First-principles data

CsHS (I4/m, no. 87), substitutional Bi on the S site, on 1 of 8 sublattice sites
functional: LMBJ
total spin moment per cell: 1 μ_B
maximum spin magnetic moment on a single atom: 0.419 μ_B

Zn₃S₂Te (P3m1, no. 156), substitutional I on the S site (site 1 of 2), x_I = 25%
functional: OFR2
remark: doubtful: the moment doesn't fit the electron count, so bands are partly filled on this k-mesh
total spin moment per cell: 0.859 μ_B
maximum spin magnetic moment on a single atom: 0.221 μ_B

Mg₂InCr₃S₈ (R3̄m, no. 166), substitutional P on the S site (next to 3 Cr and 1 Mg), on 1 of 16 sublattice sites
functional: PBEsol
remark: not the ground state
total spin moment per cell: 17 μ_B
maximum spin magnetic moment on a single atom: 2.752 μ_B

NaLiZnTe₂ (P3m1, no. 156), substitutional Hg on the Na site, on 1 of 9 sublattice sites
functional: PBEsol
remark: doubtful
total spin moment per cell: 0.499 μ_B
maximum spin magnetic moment on a single atom: 0.134 μ_B

Y₆ZnGeN₈ (P4̄2m, no. 111), neutral Zn antisite on the Y site (site 3 of 3), simulation box of 32 atoms
functional: r2SCAN
total spin moment per cell: 1 μ_B
maximum spin magnetic moment on a single atom: 0.191 μ_B

Ruddlesden–Popper Sr₃Ti₂O₇, substitutional Hf on the Sr site (9-fold site), x_Hf = 16.7%
functional: WC
total spin moment per cell: 0.002 μ_B
maximum spin magnetic moment on a single atom: 0.001 μ_B

SrHgO₂ (R3̄m, no. 166), substitutional Ag on the Hg site, on 1 of 7 sublattice sites
functional: PBEsol
total spin moment per cell: 1 μ_B
maximum spin magnetic moment on a single atom: 0.256 μ_B

Ba₄GaTaO₈ (Cmmm, no. 65), substitutional Rb on the Ba site (site 1 of 2), x_Rb = 8.33%
functional: BEEF-vdW
total spin moment per cell: 0.999 μ_B
maximum spin magnetic moment on a single atom: 0.150 μ_B

WMn2Si (P4/mmm), neutral W vacancy, 32-atom cell
functional: PBEsol
remark: doubtful
total spin moment per cell: 5.994 μ_B

Ru₂NiCu (P4/mmm, no. 123), substitutional Mn on the Cu site, on 1 of 9 sublattice sites
functional: r²SCAN+rVV10
remark: doubtful: the cells may be in different spin or electronic states, so their differences needn't come from the stated change
total spin moment per cell: 4.107 μ_B

cubic BaFeO3 (Pm-3m), Ta substituting for Ba, 1 in 8
functional: HSE06
remark: doubtful
total spin moment per cell: 35 μ_B

Mg₂ScNbO₆ (R3, no. 146), substitutional Ru on the Nb site, on 1 of 4 sublattice sites
functional: PBEsol
total spin moment per cell: 3 μ_B
maximum spin magnetic moment on a single atom: 1.644 μ_B

wolframite-type GaTaO₄ (P2/c, no. 13), substitutional Ag on the Ga site, on 1 of 4 sublattice sites
functional: PBEsol
total spin moment per cell: 1.967 μ_B
maximum spin magnetic moment on a single atom: 0.746 μ_B

ordered Cd₀.₇₅Zn₀.₂₅S (P3m1, no. 156), substitutional Mn on the Zn site (site 1 of 2), on 1 of 6 sublattice sites
functional: PBEsol
total spin moment per cell: 5 μ_B
maximum spin magnetic moment on a single atom: 4.200 μ_B

D019 WCo3 (P63/mmc), Ga substituting for Co, 5.56% Ga
functional: PBEsol
total spin moment per cell: 0.000 μ_B
maximum spin magnetic moment on a single atom: 0.000 μ_B

MgCu₂V₂O₈ (C2/m, no. 12), substitutional Nb on the vanadium site, on 1 of 4 sublattice sites
functional: HSE06
remark: not the ground state
total spin moment per cell: 4 μ_B
maximum spin magnetic moment on a single atom: 0.734 μ_B